DFT results

Calculations on rhombohedral Cu4Al (space group R-3m) with DFT (PBEsol) yield a calculated band gap of 0.0 eV.